DFT (r2SCAN) run on Mn8N, (111) surface slab, about 8 Å thick, with iron in place of the outermost manganese (remark: doubtful) finished: vacuum work function = 5.1 eV
DFT-PBEsol run on Ag2Cu3 (R-3m), (10-11) surface, 7.0 Å film finished: vacuum work function = 4.4 eV